The etch step (*O)3SiF + HF(g) + NH3(g) → (*O)2SiF2 + *OH + NH3(g) (HF breaking the Si-O back bond, with NH3 as the proton's relay) on OH-covered amorphous SiO2 (4.1 nm⁻²) (starting geometry around one Si atom: Si-F bond of 1.59 Å, Si-O bonds of 1.60, 1.63 and 1.63 Å, in a cell of 1.45 nm²) was studied in HSE06-D3(BJ)//r2SCAN+rVV10 (remark: not checked against measurements; a proton is already shared or passed in the adsorbed state; one patch of a glass that a learned potential made; one site of one small amorphous model; the reference surface relaxed to a lower form; the surface is metastable, as it has a lower form), where its combined adsorption energy of the two reactant molecules before reaction (negative = exothermic) equals -1.63 eV.